{"compound": "rutile O2Ti", "space_group": "P42/mnm", "system": "Cr on the Ti site, charge +1, spin 1/2, about C1 symmetry, nucleus: Ti with 6 O at 1.92 to 2.00 Å, 2.96 Å from the atom with the most spin", "method": "PBEsol on HSE06 geometries", "remark": "hardly checked against measurements for such a metal", "⁴⁷Ti isotropic hyperfine coupling constant [MHz]": -8.57, "axial component of the ⁴⁷Ti hyperfine tensor, (A∥ − a_iso)/2 [MHz]": -0.66}
{"compound": "antiferrodistortive O3SrTi", "system": "Ag on the Ti site, charge -2, spin 1/2, about Ci symmetry, nucleus: Ti with 6 O at 1.80 to 2.02 Å, 3.89 Å from the atom with the most spin, mean of 2 alike", "method": "r2SCAN on HSE06 geometries", "remark": "hardly checked against measurements for such a metal; some of the distortion may be the host's own; in a test radical the isotropic part was over 25% off the all-electron value", "⁴⁷Ti isotropic hyperfine coupling constant [MHz]": -4.55, "axial component of the ⁴⁷Ti hyperfine tensor, (A∥ − a_iso)/2 [MHz]": -0.96}